Computed values

According to DFT-HSE06, BiHg2BeF7 (Cc, No. 9) has a calculated smallest valence-to-conduction band separation at the same k-point of 3.85 eV, a calculated electronic band gap Eg with SOC included of 3.78 eV, a ρ of 6.65 g/cm3 and an energy above the convex hull of competing phases of 37 meV atom⁻¹. According to DFT-r2SCAN, AgAu2 (I4/mmm, No. 139) has a formation energy per atom of -0.05 eV per atom.